Simulation summary

TiW3N4 [Imm2], (100) surface, 7.1 Å film
functional: r2SCAN
γ_surf: 2.54 J m-2

CaIrP, (100) film, about 8 Å thick (on the ordered crystal's own axes), with La for the outermost Ca
functional: MS0
work function: 2.84 eV

cinnabar-type mercuric selenide
functional: LDA
calculated widest band gap in the vicinity of the Fermi level: 0.588 eV
calculated energy gap between occupied and unoccupied states: 0.588 eV
experimental value: HgSe (F-43m): band gap = 0.0 eV (zero-gap material)

NaAlSe2 [C2/m], neutral Se on the Na site (Se_{Na}), 48-atom cell
functional: LDA
net spin magnetization integrated over the cell: 1.001 μ_B
largest on-site spin moment: 0.317 μ_B

ordered Cu2ZnSiTe3.5Se0.5 [P1]
functional: LDA
remark: doubtful: it includes the strain energy of another functional's geometry
mixing energy relative to Cu2ZnSiTe4 and Cu2ZnSiSe4 in the P1 structure: 6.128 meV/atom

Zr3IrNi2Zn3 [P-62m]
functional: r2SCAN+rVV10
density of states within about 0.4 eV of the Fermi energy: 0.662 states/eV per atom

IrCo2Ga [F-43m], (110) slab, 4.1 Å film
functional: PBEsol
calculated VBM–CBM gap: 0.00 eV

SrAgO2 [C2/m]
functional: SevenNet-l3i5 (machine-learned potential)
bulk modulus B_0: 76 GPa

SrPtH4 [Immm], (001) slab, 14.0 Å film
functional: r2SCAN
CBM depth below vacuum: 3.99 eV

tetragonal zircon bismuth orthovanadate [I41/amd], (100) slab, 3.7 Å film
functional: rev-vdW-DF2
CBM depth below vacuum: 4.26 eV

NbCoSi [F-43m]
functional: OFR2
m_h* (harmonic average over directions): 0.559 m₀

Pt2AuCu [R-3m], (10-10) surface, 8.0 Å film
functional: PET-OMAD-S (machine-learned potential)
γ_surf: 1.74 J m-2

Pd2In [Pnma], (001) slab, 12.4 Å film
functional: PBEsol
calculated VBM–CBM gap: 0.00 eV

LaRh2PtB [P2/m], Y substituting for La, 1 in 6
functional: r2SCAN+SOC
density of states within about 0.4 eV of the Fermi energy: 0.216 states/eV per atom

InGa2Al5N8 [Pmm2], neutral N vacancy (site 2 of 6), 32-atom cell
functional: TM
remark: doubtful
net spin magnetization integrated over the cell: 0.168 μ_B
largest on-site spin moment: 0.037 μ_B

MnAgIn2Se3S [Cm]
functional: PBEsol
average volume per atom: 26.1 Å3/atom